- CsK2InCl6 (space group R3), neutral In self-interstitial (In_{i}), 40-atom cell: TASK cell spin magnetic moment 1 μB, highest spin moment of any atom 0.472 μB
- AuCu2(1 1 0) slab (space group I4/mmm), 10.8 Å film: EAM (force field) γ_surf 1.34 J m⁻²
- InSbSe3, Pb substituting for In in a sheet, 25% Pb: PBEsol (remark: doubtful: the moment doesn't fit the electron count, so bands are partly filled on this k-mesh) cell spin magnetic moment 0.778 μB, highest spin moment of any atom 0.087 μB
- Cu2Al2SeTe3 (space group C2): SevenNet-l3i5 (machine-learned potential) Voigt–Reuss–Hill shear modulus 22.70 GPa, VRH Young's modulus 59.53 GPa, VRH Poisson's ratio 0.311